Computed values

Calculations on Zr2TiGa2 in No. 71 with DFT-r2SCAN yield a nearest neighbours (Ga–Ga) of 2.47 Å, a nearest neighbours (Ti–Ga) of 2.58 Å and a nearest neighbours (Zr–Ga) of 2.90 Å.
Calculations on CaLa2ZrAs4 in No. 10 with r²SCAN+rVV10 yield an absorption of a small sphere in water (400 to 700 nm) of 13 μm²/μm³ and an absorption of a small sphere in water (700 to 1350 nm) of 5.2 μm²/μm³.
With r²SCAN+rVV10, we obtain for montroydite (HgO) in Pnma an electron effective mass of 1.20 electron masses.
With r²SCAN+U, we obtain for Cs2Pu3O6 in C2/m a formation energy of -2.94 eV per atom.
Calculations on CaBiS2Cl in No. 12 with r²SCAN+rVV10 yield an electron density of states mass of 0.65 m_e, an effective density of conduction states at 300 K of 1.3e+19 per cm³, a distance to the next conduction band of 0.69 eV, a hole mass of 2.0 m_e, a hole density of states mass of 2.3 m_e and an effective density of valence states at 300 K of 8.8e+19 per cm³.
Calculations on MgZnNiTi3O9 in No. 143 with r²SCAN+U yield an electrons per atom (filled shells, O 2p) of 5.1 and a band centre from the valence band top (filled shells, O 2p) of -2.47 eV.
Calculations on pseudo-hollandite TlCr5Se8 with DFT-r2SCAN yield a calculated least direct gap of 0.65 eV and a calculated band gap with spin-orbit coupling of 0.36 eV.
With r²SCAN+rVV10, we obtain for the Mössbauer signal from 121Sb nuclei in Y3ZrSb4 in No. 65 a mean isomer shift against InSb of 1.52 mm/s.
Calculations on Yb2Pt2Pb in P4/mbm with DFT-r2SCAN yield an interband ε2 (0.5 eV) of 84, an interband ε2 (0.75 eV) of 93, an interband ε2 (1 eV) of 42, an interband ε2 (1.25 eV) of 25, an interband ε2 (1.5 eV) of 24 and an interband ε2 (2 eV) of 18.
With DFT-r2SCAN, we obtain for YNi4ZnGa2 in No. 166 a plasma frequency of 4.79 eV, a rms Fermi velocity of 4.76 ×10⁵ m/s, a resistivity times mean free path of 11.3 ×10⁻¹⁶ Ω m², a lowest plasma frequency of 3.71 eV, a highest plasma frequency of 5.24 eV and a resistivity times mean free path along best axis of 9.15 ×10⁻¹⁶ Ω m².
Calculations on SrFe2Rh3 in No. 191 with DFT-r2SCAN yield a resistivity times mean free path along worst axis of 23.0 ×10⁻¹⁶ Ω m² and a spin polarisation of current of 12 %.
Calculations on NbVO4 in No. 20 with r²SCAN+U yield a magnetisation of 0.32 T.
With DFT-r2SCAN, we obtain for Tb in No. 166 a mean Bader charge (Tb) of 0.00 e.
With DFT-r2SCAN, we obtain for Cm(OH)2Cl in No. 11 a net moment of 0.00 μB per formula unit.
With DFT-r2SCAN, we obtain for ZrNb4 in No. 12 a formation energy of 0.06 eV per atom.
Calculations on SrIrN in No. 131 with DFT-r2SCAN yield a mean Bader charge (Sr) of 1.47 e, a mean Bader charge (Ir) of -0.16 e and a mean Bader charge (N) of -1.31 e.